Simulation summary

compound  symmetry  system  functional  remark  result
4H-SiC  P6$_{3}$mc  F-Mg pair (FC–MgSi), 4H polytype, charge -1, Cs symmetry, atom: the defect's F, with 1 Si and 1 Mg as neighbours  HSE06 at r2SCAN's lattice  -  Einstein wavenumber ν̃_E in the stiffest direction with the remaining atoms held fixed 653 cm-1
ordered Hf$_{0.5}$Zr$_{0.5}$O$_{2}$  Pc  Ta atom occupying a Hf lattice site (TaHf), polar orthorhombic phase, Hf and Zr in alternate (001) planes, charge -1, spin 1, about C1 symmetry, nucleus: Ta with 7 O at 2.11 to 2.30 Å, part of the defect and with the most spin  PBEsol on HSE06 geometries  transition-metal guests' couplings missed their lab check; much of the isotropic part may be the PAW potential's error; the PAW potential made test molecules' isotropic parts too large; the orbital term is left out, and may be large; the isotropic part lacks core polarization  A$_{iso}$(¹⁸¹Ta) -233 MHz
adsorbed cyclo[CH$_{2}$CHCHCH$_{2}$CHCHCHCH] on θ-phase CuAl$_{2}$(101) with Al/Cu termination  -  -  r2SCAN+rVV10//rev-vdW-DF2  the same calculation in rev-vdW-DF2 missed its lab check on binding energies; the surface itself rearranges  ΔG of adsorption at 200 °C and a pressure of 10 Pa, harmonic adsorbate model 0.14 eV; ΔG of adsorption at 300 °C and a pressure of 10 Pa, harmonic adsorbate model 0.43 eV; ΔG of adsorption at 400 °C and a pressure of 10 Pa, harmonic adsorbate model 0.73 eV
a-In-Zn-O (cation ratio In:Zn = 1:2)  -  O atom (neighbours Zn at 1.95 Å (which has 4 O), Zn at 2.03 Å (4 O), In at 2.06 Å (6 O), Zn at 2.26 Å (5 O)), no defects, quench #7, broadening = 1 eV, energy calibrated to expt. ZnO peak  r2SCAN with a full core hole  such values missed their lab check; a learned potential made the glass  oxygen K-edge photoabsorption onset (defined by σ reaching 0.25 Mb) 531.35 eV; O K-edge absorption centroid position in the 528–548 eV window 538.72 eV; 1st peak energy in O K-XANES (of 3 peaks) 533.1 eV; absorption peak position E$_{peak}$ at the O K edge (peak 2 of 3) 541.9 eV; energy position of peak 3 of 3 in the O K-edge absorption spectrum 546.6 eV
HfSiO4  I41/amd  P on Si's site next to P on Si's site, charge -1, spin 1/2, about C1 symmetry, nucleus: Hf with 8 O at 2.11 to 2.34 Å, 3.78 Å from the atom with the most spin  DD-PBE0 on HSE06 geometries  this charge is never the stable one; the isotropic part lacks core polarization  A$_{iso}$(¹⁷⁷Hf) 13.6 MHz; ¹⁷⁷Hf anisotropic hyperfine parameter b (A∥ = a + 2b) 1.11 MHz
Ni3Al  Pm-3m  N trapped at a vacancy of Al, N next to 5 Ni, one Ni atom moved from its own site to a site of Al  r2SCAN+rVV10 on rescaled r2SCAN geometries  not checked against measurements; run without spin, though r2SCAN would give the crystal moments  E$_{b}$ of interstitial N to the vacancy (no ZPE, E$_{b}$ > 0 for attraction) 0.42 eV; N–vacancy binding energy (relative to interstitial N, positive for attraction, with r2SCAN ZPE correction) 0.43 eV
α-cristobalite SiO2(101) with 4.9 single silanols per nm²  -  C atom (in C2H3Cl2HfO2; bonded to 2 O and C) of the adsorbed product of the step O-HfCl3* + AcOH → O-HfCl2(OAc)* + HCl (earlier: HfCl4 binds at O-H and loses Cl as HCl), coverage 0.61 per nm²  PBEsol ΔSCF on r2SCAN+rVV10 geometries  not checked against measurements; the product may have lower forms; less sure, as electrons probably drifted into a level that the hole pulls down  C 1s CLS vs. the C site with 2 O and one C as bonded neighbors in gas-phase AcOH -0.36 eV
β-Si$_{3}$N$_{4}$(0001) surface with 6.0 NH$_{2}$ and 6.0 NH groups per nm²  -  etch step (*N)2(*NH)SiF + HF(g) → (*N)(*NH)SiF2 + *NH (HF breaking the Si-N back bond (to *N)), lateral cell area of 1.50 nm²  transition-state theory on HSE06-D3(BJ)//r2SCAN+rVV10  r2SCAN+rVV10 missed its lab check on barriers  log10 of the rate per vacant site in s⁻¹ for barrier crossing from the gas phase, 1 Torr and 250 °C -5.5; log10 of the rate per vacant site in s⁻¹ for barrier crossing from the gas phase, 1 Torr and 600 °C -2.5; log10 of the surface reaction rate constant in s⁻¹ at 25 °C, from the adsorbed state -12.6; log10 of the surface reaction rate constant in s⁻¹ at 250 °C, from the adsorbed state -2.0; log10 of the surface reaction rate constant in s⁻¹ at 600 °C, from the adsorbed state 3.6
rutile SnO2  P42/mnm  P on O's site, charge +3, P relaxed off the site, like an interstitial beside a vacancy, no free-carrier scattering, averaged over directions  HSE06 (partly with r2SCAN force constants) + T-matrix and Boltzmann transport  the same calculation in r2SCAN missed its lab check on dopants that give free carriers; the defect's scattering is probably a little low  n$_{defect}$ for a 10% reduction in κ$_{L}$ at room temperature 5.2e+18 cm^-3; n$_{defect}$ for a 50% reduction in κ$_{L}$ at room temperature 7.2e+19 cm^-3
bridged organosilica glass (SiCOH) with 25% CH$_{2}$ and 75% O bridges (simulated as Si$_{32}$C$_{16}$O$_{48}$H$_{32}$)  -  reaction Si-O + H2S → Si-SH + H-O of one molecule with one Si-O bond, a single typical 1.63 Å bond between the attacked Si (bound to 4 O) and the leaving O (bound to 2 Si, bond angle 144°)  rev-vdW-DF2 on r2SCAN+rVV10 geometries  barely checked against measurements; the glass is a bond-switching model; probably about 0.2 eV too low, to judge by coupled cluster on molecules  barrier height ΔE‡ relative to the infinitely separated molecule and glass 2.03 eV; E$_{TS}$ − E(lowest state of the molecule beside the bond) 2.52 eV
glassy CaMgSi$_{2}$O$_{6}$  -  reaction Ca-O + HF → Ca-F + H-O of one molecule with one Ca-O bond, at one 2.29 Å bond picked for a low transition state, with the attacked Ca bonded to 7 O, and the leaving O to 1 Si, 1 Mg and 1 Ca at angles of 93° and 143° to the bond, in the product  r2SCAN+rVV10  a learned potential made the glass; other bonds change too; the molecule falls apart with no barrier  net Bader charge of the calcium atom under attack 1.65 e; q$_{Bader}$(leaving O) -1.54 e; Bader effective charge of the F atom originating from the molecule -0.84 e; Bader effective charge of the H atom that undergoes transfer 0.69 e
cubic Y$_{2}$O$_{3}$  -  Ge-Si pair (GeY–SiY), charge 0, on the Y site with 6 O at 2.25 to 2.33 Å and the Y site with 6 O at 2.28 Å, atom: Ge with 3 O at 1.89 to 2.04 Å, part of the defect  PBEsol ΔSCF on r2SCAN geometries  such values missed their lab check  Ge 2p core-level binding energy shift relative to substitutional Ge on the Y site in charge state +1 -1.62 eV
O_i point defect near the interface of a-HfO$_{2}$ on a-In$_{2}$O$_{3}$  -  0.0 Å into the amorphous HfO$_{2}$ layer from interface #1, charge-+2 geometry bonded to 1 Hf + 2 O, charge--2 geometry bonded to 2 Hf + 1 In  HSE06  one site in one model; a metastable level; not converged with the cell's size; this method missed its lab check  defect level (-1/-2) above E$_{V}$ of a-In$_{2}$O$_{3}$ 1.38 eV; thermodynamic transition level (-1/-2), energy below the conduction band minimum of amorphous In$_{2}$O$_{3}$ 0.65 eV; defect level (-1/-2) above E$_{V}$ of a-HfO$_{2}$ 1.68 eV; thermodynamic transition level (-1/-2), energy below the conduction band minimum of amorphous HfO$_{2}$ 3.88 eV
reactant complex of the gas-phase ligand exchange Cu(P(CH3)3)Cp + AlCl3 → Cu(P(CH3)3)Cl + AlCpCl2  -  total electron spin 0  ωB97X-D3(BJ)  -  Cu–C distance (bond broken in the reaction) 2.19 Å; Cu-C Mayer bond order (bond broken by the reaction) 1.13; Al–Cl distance (bond broken in the reaction) 2.11 Å; Al-Cl Mayer bond order (bond broken by the reaction) 1.13; Cu–Cl distance (bond formed in the reaction) 5.19 Å; MBO of the Cu–Cl bond that forms in the reaction 0.00
reaction PtO(MeCp)* → Pt(MeCp)* + O* on Pt(111)  -  -  harmonic transition-state theory on optB88-vdW//rev-vdW-DF2  the same calculation in rev-vdW-DF2 missed its lab check on barriers; an adsorbate's ring lies on the surface, and has nearly left its metal  log10 k$_{fwd}$ (s⁻¹) at 200 °C 11.5; log10 k$_{fwd}$ (s⁻¹) at 300 °C 11.8; log10 k$_{fwd}$ (s⁻¹) at 400 °C 12.1
Ta substituting for Si at the (211) twin boundary in C11b MoSi2  -  one solute atom per 0.85 nm²  RPBE  not checked against measurements  free-surface minus interface segregation energy per solute atom (Rice-Wang, negative = embrittling), with the most stable site on either fracture surface 0.69 eV
gas-phase adduct of MoO$_{2}$Cl$_{2}$ with CH$_{3}$SH preceding protonolysis to MoO$_{2}$(CH$_{3}$S)Cl and HCl  -  total electron spin 0  ωB97X-D3(BJ)  -  ΔS(298 K, 1 bar) relative to separated reactants -159.7 J/(mol K); overall charge on the first reactant's atoms by Hirshfeld (stockholder) partitioning -0.29 e
monoclinic HfO2  P21/c  W on Hf's site next to Zr on Hf's site, charge +1, spin 1/2, about C1 symmetry, nucleus: W with 7 O at 1.91 to 2.21 Å, part of the defect and with the most spin  DD-PBE0 on HSE06 geometries  transition-metal guests' couplings missed their lab check; the orbital term is left out, and may be large; the isotropic part lacks core polarization  axial part b of the tungsten-183 hyperfine interaction (A∥ = a$_{iso}$ + 2b) 37.6 MHz
Si-terminated TaSi$_{2}$(10$\bar{1}$2) with one Si atom in the surface plane replaced by Rh  -  rhodium relaxes away from the ideal site  RPBE on rescaled rev-vdW-DF2 geometries  the same calculation in rev-vdW-DF2 missed its lab check on pure metals  substitution energy of Rh for Si relative to bulk Rh and bulk Si 0.90 eV; segregation energy relative to the equivalent site 4.2 Å below the surface (negative if this site is favored) -0.17 eV
Ni$_{3}$Si  Pm$\bar{3}$m  S interstitial (S$_\text{i}$), most favorable position, S surrounded by 6 Ni and 2 Si atoms, with respect to S in gaseous S$_{2}$  r2SCAN  not checked against measurements; the small cell strains the interstitial, raising its energy  E$_{sol}$ (no ZPE) 3.61 eV; dissolution energy including zero-point vibrational energy 3.65 eV
zinc-blende GaAs  -  Pd atom occupying a Ga lattice site (PdGa), spin state with total moment 2 μB for defect charge -1 and 1 μB for defect charge -2  r2SCAN  the spin is unsure; such barriers missed their lab check, and real ones can be far lower  classical electron capture barrier at charge -1 from the configuration coordinate diagram 0.02 eV; Marcus barrier for electron capture in charge state -1 0.02 eV; Marcus hole-capture barrier, q = -2 1.21 eV
gaseous MoCl5(NH2)  -  name: amidopentachloromolybdenum  CCSD(T)//ωB97X-D3(BJ)  not checked against measurements; a large triples correction  adiabatic ionization energy (rearranged cation) 8.91 eV; VDE of the anion 4.45 eV
MgO  Fm$\bar{3}$m  N-Na pair (NO–NaMg), charge +3, spin 1/2, about C1 symmetry, nucleus: N with 2 O at 1.36 to 1.37 Å, 3 Mg at 1.96 to 2.35 Å and 1 Na at 2.31 Å, part of the defect and with the most spin  DD-PBE0 on HSE06 geometries  -  ¹⁴N isotropic hyperfine coupling constant 42.6 MHz; ¹⁴N dipolar HFCC A$_{dip}$ (A∥ = A$_{iso}$ + 2A_dip) 37.6 MHz; ¹⁴N NQCC 5.02 MHz; ∫(ρ↑ − ρ↓) dV over the atom's Voronoi cell 0.576 electrons
the transition state of the gas-phase protolysis InH2Cl + H2 → InH3 + HCl  -  singlet path  ωB97X-D3(BJ)  -  bond-forming H···Cl distance 1.48 Å; Mayer bond order of the forming H-Cl bond 0.56
atomic hydrogen on Rh(111) at a preadsorbed hfac coverage of 1.3 nm⁻²  -  1.57 nm² cell, hfac: hexafluoroacetylacetonate  r2SCAN+rVV10//rev-vdW-DF2  the same calculation in rev-vdW-DF2 missed its lab check on clean surfaces; the slab's lower magnetic state isn't used  E$_{form}$ (ref. H$_{2}$(g)) -0.61 eV
amorphous phase of In-Ga-Zn-O with 2:1:3 cation stoichiometry  -  O atom (bonded to 1 In, 2 Ga and 1 Zn; 3.18 Å from the defect) at interstitial H (charge -1; as a hydroxyl; nearest metals Zn at 2.5 Å, Zn at 2.5 Å, In at 2.7 Å, Ga at 2.7 Å and Zn at 3.2 Å)  HSE06 on r2SCAN geometries  such values missed their lab check; a learned potential made the glass; it may ionize in a larger cell; metals trap two of the electrons, and in HSE06 such forms are almost never as stable as charge +1  ¹⁷O QCC (C_Q) -1.49 MHz
CoSi$_{2}$  Fm$\bar{3}$m  fluorite structure, (111)[11$\bar{2}$] shear, other stress components relaxed  PBEsol  the same calculation in r2SCAN missed its lab check; in r2SCAN an instability sets in before the peak  ideal shear strength (ISS) taken as the first peak in true stress 21.0 GPa
monoclinic ZrO$_{2}$  P2$_{1}$/c  Sr-Ta pair (SrZr–TaZr), charge 0, spin 1/2, about C1 symmetry, nucleus: Zr with 7 O at 2.03 to 2.47 Å, 2.04 Å from the atom with the most spin  PBEsol on HSE06 geometries  this charge is never the stable one; the isotropic part is numerically unsure by about 3 MHz; the isotropic part lacks core polarization  ⁹¹Zr isotropic hyperfine coupling constant 9.84 MHz
Nb segregant at the N-terminated Cu(111)/WC-type TaN(0001) coincidence interface  -  solute on the most open Cu site, one per 0.66 nm², 4:3 cell match, 30° rotation, TaN strain -0.6% and -0.6%  r2SCAN  not checked against measurements; an idealized interface, with no sites tried inside the TaN; may depend strongly on the coverage; the two sides sheared, so it depends on the coverage  solute segregation energy, referenced to a substitutional site in bulk Cu (negative values favour segregation) 0.03 eV
AlN  P6$_{3}$mc  Ni replacing Al at a mixed edge–screw threading dislocation with an a+c Burgers vector, 1/3⟨11-23⟩ dislocation on (1$\bar{1}$00), line parallel to [0001], energetically preferred core among those found, defect–defect distance along the line 10.0 Å  r2SCAN  this method missed its lab check in Si; may not be converged with the cell's size  E$_{b}$ to the dislocation (E$_{b}$ > 0 attractive), E$_{F}$ − E$_{VBM}$ = 0.9 eV 1.96 eV; E$_{b}$ to the dislocation (E$_{b}$ > 0 attractive), E$_{F}$ − E$_{VBM}$ = 3.58 eV 2.57 eV
Si-Si ring-bond scission of SiH$_{2}$-SiH$_{2}$ in cyclic SiH$_{2}$(SiH$_{2}$)$_{5}$ by F⁻ in water (a-Si cluster model)  -  explicit solvation by 3 further H2O, 1 mol dm⁻³ etchant, by an associative mechanism  LC-ωPBE-D3(BJ)/SMD//B3LYP-D4  this method missed its lab check; the change with temperature is unreliable  log10 of the per-bond transition state theory rate in s⁻¹ at 80 °C in 1 M etchant -5.8
Si-doped GaAlAs$_{2}$ (P-4m2, 1.4×10²¹ cm⁻³, 6.25% of As sites substituted)  -  ordered alloy, periodic array of neutral dopants, at the undoped r2SCAN lattice, site symmetry mm2  r2SCAN  not checked against measurements  mean Si nearest-neighbour bond length 2.409 Å; shortest bond length around Si 2.390 Å; largest first-shell Si–neighbor separation 2.429 Å; deviation of the silicon position from the ideal site 0.00 Å; mean nearest-neighbour distance at the substitution site in the pristine host 2.457 Å